First-principles data

W2Ir5Pt (Amm2), silver atom occupying an iridium lattice site (Ag(Ir)) (site 2 of 3), sublattice concentration 1/20
functional: DFT-HSE06
mean density of states in a window of roughly ±0.4 eV centred on E_F: 0.489 states/eV per atom

Nb2Al (I4/mcm), neutral vacant niobium site (Va(Nb)), 24-atom supercell
functional: DFT-HSE06
mean density of states in a window of roughly ±0.4 eV centred on E_F: 0.536 states/eV per atom

FeAl3Si2 (Pbcn), gallium atom occupying an aluminum lattice site (Ga(Al)) (10-fold site), sublattice concentration 1/12
functional: DFT (LDA)
mean density of states in a window of roughly ±0.4 eV centred on E_F: 0.260 states/eV per atom

MgCoNi2N (P4/mmm)
functional: PBEsol+SOC
mean density of states in a window of roughly ±0.4 eV centred on E_F: 0.693 states/eV per atom
maximum local spin moment: 1.078 μ_B
largest single-atom μ_orb (magnitude): 0.062 μ_B

Mo5RuPtAl (Pmm2), neutral interstitial hydrogen atom (H(i)), 32-atom supercell
functional: DFT-r2SCAN
mean density of states in a window of roughly ±0.4 eV centred on E_F: 0.574 states/eV per atom

W2Mo2GeSi7 (Cm), neutral Si vacancy (next to 2 Mo, 5 Si and 3 W), 36-atom cell
functional: DFT-PBEsol
mean density of states in a window of roughly ±0.4 eV centred on E_F: 0.320 states/eV per atom

BaPd6Sb4 (P-6m2), neutral antimony on the palladium site (Sb(Pd)) (6-fold site), 33-atom supercell
functional: HSE12
mean density of states in a window of roughly ±0.4 eV centred on E_F: 0.300 states/eV per atom

TiTaRu6 (P4/mmm)
functional: DFT-HSE06
mean density of states in a window of roughly ±0.4 eV centred on E_F: 0.838 states/eV per atom

Sc3NiC4 (Immm)
functional: r²SCAN-L
mean density of states in a window of roughly ±0.4 eV centred on E_F: 0.311 states/eV per atom

Sc2Pt4ZnSi3 (P-4m2), neutral silicon on the platinum site (Si(Pt)) (site 2 of 3), 30-atom supercell
functional: DFT-PBEsol
mean density of states in a window of roughly ±0.4 eV centred on E_F: 0.516 states/eV per atom

SnGe2 (I41/amd), arsenic atom occupying a tin lattice site (As(Sn)), sublattice concentration 1/10
functional: DFT (LDA)
mean density of states in a window of roughly ±0.4 eV centred on E_F: 0.163 states/eV per atom

RhGe4 (P3121), Pb substituting for Ge (site 1 of 3), 1 in 24
functional: DFT-HSE06
mean density of states in a window of roughly ±0.4 eV centred on E_F: 0.211 states/eV per atom

Pt2BiSe3 (R-3m)
functional: DFT (LDA)
mean density of states in a window of roughly ±0.4 eV centred on E_F: 0.443 states/eV per atom

Sc4AsTe3 (Cmmm)
functional: DFT-HSE06
mean density of states in a window of roughly ±0.4 eV centred on E_F: 0.438 states/eV per atom

SrRh6As4 (P-6m2), germanium atom occupying an arsenic lattice site (Ge(As)) (9-fold site), sublattice concentration 1/12
functional: DFT-PBEsol
mean density of states in a window of roughly ±0.4 eV centred on E_F: 0.466 states/eV per atom

Rh5PdSe8 (F222)
functional: OFR2
mean density of states in a window of roughly ±0.4 eV centred on E_F: 0.535 states/eV per atom